Simulation summary

PBEsol run on Ta2TiSi2C5 (P3m1), P3m1 order with 40% unlike pairs finished: volume = 12.3 Å3/atom
PBEsol run on In4BPSb4 (R3m) finished: volume = 29.9 Å3/atom
SevenNet-l3i5 (machine-learned potential) run on CrNbCN (P4/mmm), +0.8% biaxial strain in the (001) plane finished: volume = 10.3 Å3/atom
BEEF-vdW run on Hg4ZnSe2Te3 (R3m) finished: volume = 34.1 Å3/atom